Computed values

At the DFT (r2SCAN) level, the 121Sb Mössbauer spectrum of CaRh6Ge3Sb (space group P-6m2) shows an antimony isomer shift referenced to InSb of 3.16 mm/s, a Sb quadrupole coupling constant of -2.01 mm/s, an electric field gradient Vzz at Sb of 4.58 ×10²¹ V/m² and a (Vxx − Vyy)/Vzz at the Sb site of 0.00.